First-principles data

| compound | space group | case | theory | remark | result |
|---|---|---|---|---|---|
| the gas-phase dissociative ionization e⁻ + TiH(NHMe)3 → Ti(NHMe)3 + H⁺ + 2 e⁻ | - | - | r2SCAN-D4//ωB97X-D3(BJ) | not checked against measurements | thermochemical threshold energy at 0 K 16.40 eV |
| NEt3 adsorbed on bare Cu(111) | - | adsorbed as the whole molecule, 1.14 per square nanometre | rev-vdW-DF2 | the same calculation in r2SCAN+rVV10 missed its lab check | adsorption energy (negative if bound) -0.80 eV |
| low-density a-InGaZnO4 model with ρ = 4.75 g·cm⁻³ | - | In atom (with a share of the trapped electrons; neighbours O at 2.13, 2.20, 2.25 and 2.26 Å; nearest metal Zn at 2.61 Å; 2.6 Å from the defect) at interstitial H (charge -1; as a hydroxyl; nearest metals Zn at 2.3 Å, Ga at 2.3 Å, In at 2.6 Å, In at 2.8 Å and In at 2.8 Å) | LAK ΔSCF on r2SCAN geometries | not checked against measurements; a learned potential made the glass; it may ionize in a larger cell; metals trap two of the electrons, and in HSE06 such forms are almost never as stable as charge +1; includes a lasting rearrangement of the glass; without the cell's charged background, about 0.2 eV higher per unit of positive charge | core-level In 3d binding-energy shift (relative to its element's mean in the defect-free film) -0.77 eV |
| monoclinic ZrO2 | P21/c | Sn on Zr's site, charge +1, spin 1/2, about C1 symmetry, nucleus: Sn with 7 O at 2.03 to 2.41 Å, part of the defect, 2.17 Å from the atom with the most spin | HSE06 | the isotropic part lacks core polarization | isotropic ¹¹⁹Sn hyperfine coupling a 135 MHz; axial ¹¹⁹Sn hyperfine coupling b (A∥ = a + 2b) 5.42 MHz |
| MoSi2 | I4/mmm | Pt on Si's site | RPBE + defect scattering theory | not checked against measurements; only the initial slope, as a whole at.% may add far less; may not be converged with the cell's size | residual resistivity in the dilute limit (averaged over directions) 213 μΩ cm per at.% |
| gas-phase dissociation InMe(NH2) → In(NH2) + CH3 | - | - | PBE0-D3(BJ)//ωB97X-D3(BJ) | not checked against measurements | bond dissociation energy at 0 K 0.82 eV |
| F substituting for one Al atom in the top layer of Al/Ir-terminated IrAl(110) | - | F displaced from the lattice site after relaxation | rev-vdW-DF2 | this method missed its lab check on pure metals | substitution energy (F taken from gaseous HF minus ½ H2, Al returned to solid Al) 2.48 eV; segregation energy (from the like site 4.4 Å deep, negative if this site is favored) -3.25 eV |
| CN adsorbed on Al-terminated Al3Ta(110) | - | - | optB88-vdW//rev-vdW-DF2 | the same calculation in rev-vdW-DF2 missed its lab check | formation energy (against CH4(g), NH3(g) and H2(g)) 2.16 eV |
| gas-phase DEA reaction SiOCl(OH) + e⁻ → SiO(OH) + Cl⁻ | - | - | B2GP-PLYP-D3(BJ)//ωB97X-D3(BJ) | not checked against measurements | thermochemical threshold energy at 0 K 0.92 eV |
| [Cu(H2O)4]⁺(aq) + NO3⁻(aq) ⇌ [Cu(NO3)(H2O)3](aq) + H2O | - | ligand, in any protonation state: nitrate | ωB97M-V/SMD//B3LYP-D4 with 12 explicit outer waters plus a DLPNO-CCSD(T) correction found without them | the same calculation in ωB97M-V/SMD missed its lab check; the method's mean absolute error on like measurements is 2.3 log units | log10 of the binding constant at 25 °C 0.5 |
| splitting of CHCHCHCCH* into CHCHCH* + CHC* on the mixed hafnium/nitrogen-terminated HfN(100) surface | - | - | r2SCAN+rVV10//rev-vdW-DF2 | not checked against measurements; the program warned about an electronic state | reaction energy (each species adsorbed separately) 0.07 eV |
| clean TiN(100) | - | MoOF4 adsorbed on a full inhibitor layer of bis(dimethylamino)dimethylsilane (bound by SiMe2(NMe2)2 → SiC4H12N* + C2H6N*; 1.1 per nm²), lateral cell area: 1.78 nm² | transition-state theory on r2SCAN+rVV10 | not checked against measurements; its electronic state is in doubt; with estimated vibrations | Arrhenius activation energy of molecular desorption (400 °C) 4.94 eV; log10 of the prefactor of molecular desorption in s⁻¹ (400 °C) 18.4; log10 of the rate constant of molecular desorption in s⁻¹ (250 °C) -29.2; log10 of the rate constant of molecular desorption in s⁻¹ (400 °C) -18.6; log10 of the rate constant of molecular desorption in s⁻¹ (550 °C) -11.8 |
| amorphous SiO2 with 4.1 Si-CH3 groups/nm² | - | C atom (in C4H10Al; bonded to 3 H and C; one of 2 alike) of reacted AlEt3 (split into C4H10Al (on O) and C2H5 (on Si)), 0.69 nm⁻² coverage | HSE06 ΔSCF on r2SCAN+rVV10 geometries | not checked against measurements; one small patch, and a learned potential made the glass; other products may be lower | core-level C 1s binding-energy shift (relative to C bonded to 3 H and C in gaseous AlEt3) -0.13 eV |
| amorphous oxide of Ga and Zn in the atomic ratio 5:1 | - | O atom (neighbours Ga at 1.83 Å (which has 4 O), Ga at 1.97 Å (5 O), Zn at 2.00 Å (3 O); 3.5 Å from the defect) at an O vacancy holding one H (charge 0; as H on metal; the missing O was bonded to 3 Ga; nearest metals Ga at 1.8 Å, Ga at 1.9 Å, Ga at 2.8 Å, Ga at 2.9 Å and Zn at 3.4 Å) | HSE06 on r2SCAN geometries | not checked against measurements; a learned potential made the glass; the structure isn't a minimum in HSE06; this form is never the stable one in HSE06 | isotropic ¹⁷O hyperfine coupling -26.7 MHz; principal ¹⁷O hyperfine value (smallest in size) -21.4 MHz; principal ¹⁷O hyperfine value (middle in size) -21.4 MHz; principal ¹⁷O hyperfine value (largest in size) -37.3 MHz |
| amorphous HfO2 surface with OH at an areal density of 6.7 nm⁻² | - | F atom (bonded to C; one of 3 alike) of intact adsorbed CF3COOH, 0.84 nm⁻² coverage | r2SCAN on r2SCAN+rVV10 geometries | one small patch, and a learned potential made the glass; at best metastable, as a reacted form is lower; a bond of the surface opens | Bader charge of F (ground state) -0.66 e; Bader charge of F (with the core hole, counting its charge) 0.07 e; adsorbate's gain of Bader electrons with the core hole (which overstates the charge transfer) 0.14 |
| strained SiO2 etching by HF2⁻(aq) (ring cluster SiF2O(SiH2O), Si-O bond broken at SiF2-O) | - | extra explicit waters: 3, etchant: 1 M, mechanism: associative, path: alternative to the lowest found | LC-ωPBE-D3(BJ)/SMD//B3LYP-D4 | this method missed its lab check; rough, as a constrained structure stands in for a saddle | Gibbs energy barrier at 25 °C (largest rise from the reactants or any minimum reached first) 35.2 kJ/mol |